DFT results

Compound, Space group, System, Functional, Remark, Result
La₂Rh₄PdBi₃, "P-4m2, #115", -, HSE06, without LO-TO splitting, ω_max(Γ) 219 cm-1
SbAl₇P₂As₆, "Pm, #6", -, r2SCAN, -, volume per atom 23.1 A^3/atom
MoRu₂Zn, "Fm-3m, #225", -, PBEsol, -, lowest optical phonon frequency at Γ (imaginary shown as negative) 144.5 cm-1
BiTiF₆, "R-3, #148", "uniaxial strain ∥ [0001]: +1.5%, transverse dimensions constant", PBEsol, -, density of states N(E) averaged over approximately EF ± 0.2 eV 0.856 states/eV per atom; spin polarisation near the Fermi level 99.99 %; maximum local spin moment 0.858 Bohr magnetons; strain energy -0.018 meV atom⁻¹; axial stress under uniaxial loading (tensile positive) 0.592 GPa
LaNiGe, P63/mmc, -, TM, -, calculated energy gap 0.00 eV
ordered SnS₀.₂Te₀.₈, "R-3m, #166", -, PET-OMat-S (machine-learned potential), -, E_form -0.31 eV/atom
Cs3Cl2Br, P-6m2, "+1.6% uniaxial strain along [0001], other dimensions held", PET-OMat-S (machine-learned potential), -, strain energy 0.834 meV atom⁻¹; axial stress under uniaxial loading (tensile positive) 0.365 GPa
Ag₂InGaGeO₆, "C2, #5", -, MACE-MPA-0 (machine-learned potential), -, E_form -1.37 eV/atom